Simulation summary

Within r2SCAN+rVV10, the clean (2×2) adatom-reconstructed Si(111) surface, with rest atoms, after uptake of 11.7 F atoms/nm² (1.53 nm² cell) (remark: a rebuilt layer, which a real surface needn't reach; from a provisional projection) is found to have a mean F-Si ICOHP (added F bonded to 1 Si) of -8.50 eV and a mean F-Si bond order ICOBI (added F bonded to 1 Si) of 0.68.